Calculated properties

## Zr$_{2}$Rh$_{2}$Ag [P4/mbm, #127]
r2SCAN results
density of states within about 0.4 eV of the Fermi energy: 0.640 states/eV per atom

## Co$_{3}$PdNi$_{4}$ [R3m, #160], Au$_\text{Ni}$ (site 3 of 4), dopant: Au, 6.25%
r2SCAN results
density of states within about 0.4 eV of the Fermi energy: 1.034 states/eV per atom
electron spin polarization in an energy window around E$_{F}$: -72.15 %
total spin magnetic moment of the cell: 34.58 μ_B
maximum atom-resolved spin moment: 2.055 μ_B

## La$_{2}$RhPtZn$_{4}$ [Amm2, #38], V$_\text{La}^{0}$ (17-fold site), simulation box of 32 atoms
PBEsol results
remark: doubtful: it relaxed to a cell whose proportions differ from the given one's by over 8%
density of states within about 0.4 eV of the Fermi energy: 0.531 states/eV per atom

## K$_{2}$VFCl$_{4}$ [P4/mmm, #123], v$_\text{K}^{0}$, simulation box of 32 atoms
SOGGA results
density of states within about 0.4 eV of the Fermi energy: 0.466 states/eV per atom
electron spin polarization in an energy window around E$_{F}$: 100 %
total spin magnetic moment of the cell: 7.003 μ_B
maximum atom-resolved spin moment: 1.621 μ_B

## WRu$_{2}$Zn [Fm$\bar{3}$m, #225], Zn$_\text{W}^{0}$, simulation box of 32 atoms
r2SCAN+D3(BJ) results
density of states within about 0.4 eV of the Fermi energy: 0.350 states/eV per atom

## palladium silicide (Pd$_{2}$Si) [P31m, #157], Ni$_\text{Si}$ (site 2 of 2), 1 out of 9
AM05 results
density of states within about 0.4 eV of the Fermi energy: 0.393 states/eV per atom

## SrCa$_{2}$Mg$_{9}$ [R$\bar{3}$m, #166]
PBEsol+SOC results
density of states within about 0.4 eV of the Fermi energy: 0.620 states/eV per atom

## In$_{3}$S$_{4}$ [I4$_{1}$/amd, #141], Cd$_\text{In}$ (6-fold site), 1 out of 12
HSE06 results
density of states within about 0.4 eV of the Fermi energy: 0.242 states/eV per atom